DFT results

formula; case; functional; remark; result
amorphous indium gallium zinc oxide (In:Ga:Zn = 2:1:1 in atomic ratio) with interstitial chlorine; at a site where it rests at charge -1 as a chloride ion, with Cl bonded to Ga at 2.49 Å, In at 2.68 Å, In at 2.74 Å, In at 2.93 Å, Fermi level at the conduction band minimum, against ½Cl2; hybrid DFT (HSE06); "a learned potential made the glass; not checked against measurements; one site in one model; includes a lasting rearrangement of the glass"; E^f (q = -1) -0.29 eV
interstitial O near the interface of nitrided SiO2 on Si(110); 9.4 Å into the Si from interface 2, bonded to 2 Si at charge 0, Fermi level at the VBM of Si, against O2 molecules; DFT (r2SCAN); "one site in one model; not checked against measurements"; defect formation energy E_f for q = 0 -2.90 eV
CH3O adsorbed on Ru(10-15) precovered with 1.2 chd per nm²; 1.69 nm² cell, chd: 1,3-cyclohexadiene; rev-vdW-DF2; this method missed its lab check on clean surfaces; ΔE_f (vs. CH4(g), H2O(g), H2(g)) 0.10 eV
CH3C(O)CC(CH3)O on the (110) surface of molybdenum precovered with 11.4 oxygen atoms per nm²; supercell area of 1.75 nm²; RPBE//rev-vdW-DF2; "the same calculation in rev-vdW-DF2 missed its lab check on clean surfaces; the layer has a lower arrangement that the search missed"; ΔE_f (vs. CH4(g), H2O(g), H2(g)) 6.39 eV
CH3C(O)CHC(CH2)O on the Si-terminated IrSi(011) surface (axes b < a < c) with a precoverage of 15.3 Si per nm²; supercell area of 1.57 nm²; r2SCAN+rVV10//rev-vdW-DF2; "the same calculation in rev-vdW-DF2 missed its lab check on clean surfaces; the surface itself rearranges; an adsorbed state may be short-lived; the layer is metastable"; "ΔE_f (vs. CH4(g), H2O(g), H2(g)) 4.01 eV; ΔE_ads relative to the clean surface (positive = weaker adsorption) 0.27 eV"
O_i in the interfacial region of HfO2 on Si(001); 0.9 Å into the amorphous HfO2 from interface 2, the lower (001) face of Si against HfO2, bonded to 1 Hf + 1 Si at charge 0, bonded to 1 Hf + 1 Si at charge -2, Fermi level at the VBM of Si, against O2 molecules; hybrid DFT (HSE06); "one site in one model; its rebonding leaves an atom further out short of a bond; not checked against measurements"; defect formation energy E_f for q = -1 -0.38 eV
interstitial H near the interface of SiO2 on relaxed Si0.25Ge0.75(001); 1.5 Å into the amorphous SiO2 from interface 2, bonded to 1 O at charge +1, bonded to 1 Si at charge -1, Fermi level at the VBM of Si0.25Ge0.75, against H2 molecules; hybrid DFT (HSE06); "one site in one model; the H stays a proton, with its electrons on the stack's own atoms; not checked against measurements"; defect formation energy E_f for q = 0 1.33 eV
CHCHCH adsorbed on Al/Cu-terminated θ-CuAl2(101); -; RPBE//rev-vdW-DF2; "the same calculation in rev-vdW-DF2 missed its lab check; the surface itself rearranges"; formation energy relative to CH4(g) and H2(g) 4.52 eV
interstitial oxygen near the 4H-SiC(11-20)/SiO2 interface; on the amorphous SiO2 side of interface 1 at 0.6 Å, 2 Si neighbours in the +2 state and 2 Si in the -2 state, Fermi level at the valence-band maximum of 4H-SiC, isolated O2 molecules as reservoir; HISS; "one site in one model; its rebonding leaves an atom further out short of a bond; not converged with the cell's size; its depth differs with its charge; not checked against measurements"; defect formation energy E_f for q = -2 3.94 eV
MoI adsorbed on Si-terminated Mo3Si(110) with 11.8 × 10¹⁴ atoms/cm² of predeposited Si; supercell area of 1.35 nm²; RPBE//rev-vdW-DF2; "the same calculation in rev-vdW-DF2 missed its lab check on clean surfaces; the surface itself rearranges"; "formation energy with Mo(s), HI(g) and H2(g) as reference states -1.18 eV; ΔE_ads relative to the clean surface (positive = weaker adsorption) -0.39 eV"
CH2NHC/CoSi2(110) with mixed Co/Si termination; -; optB88-vdW//rev-vdW-DF2; the same calculation in rev-vdW-DF2 missed its lab check; ΔE_f (vs. CH4(g), NH3(g), H2(g)) 2.64 eV
interstitial O in amorphous Ga-Zn oxide (Ga:Zn = 2:1); at a site where it rests at charge 0 as a peroxide ion, with O bonded to Ga at 1.95 Å, Zn at 2.03 Å, Ga at 2.03 Å, and O bonded to Ga at 1.99 Å, Zn at 2.22 Å, Fermi level at the conduction band minimum, against ½O2; hybrid DFT (HSE06); "a learned potential made the glass; not checked against measurements, and a related check on crystals missed; a single hole may be bound too weakly; one site in one model; a lower form of another sort isn't counted"; E^f (q = -1) 0.34 eV
interstitial O near the orthorhombic Hf0.5Zr0.5O2(100)/amorphous SiO2 interface; 1.2 Å into the amorphous SiO2 from interface 1, bonded to 1 O + 1 Si at charge +2, bonded to 1 Hf + 1 Si at charge -2, Fermi level at the VBM of orthorhombic Hf0.5Zr0.5O2, against O2 molecules; HISS; "one site in one model; not converged with the cell's size; not checked against measurements"; defect formation energy E_f for q = -2 6.81 eV
amorphous indium gallium zinc oxide (In:Ga:Zn = 1:4:1 in atomic ratio) with interstitial fluorine; site where it relaxes to a fluoride ion in the -1 charge state, F coordinated to Ga (1.83 Å) and Zn (2.46 Å), Fermi level at the CBM, relative to ½F2; HISS; "a learned potential made the glass; not checked against measurements; one site in one model"; E^f (q = -1) -4.68 eV
CH3NCH* on Al-terminated D0₂₃ (tI16) ZrAl3(110); -; RPBE//rev-vdW-DF2; the same calculation in rev-vdW-DF2 missed its lab check; ΔE_f (vs. CH4(g), NH3(g), H2(g)) 2.42 eV
lone iridium atom adsorbed on the (210) plane of its own fcc crystal (Ir); larger periodic cell containing 180 sites, ideal bulk-truncated surface; RPBE; "not checked against measurements; this ideal face wouldn't be stable in equilibrium"; formation energy relative to the bulk -0.23 eV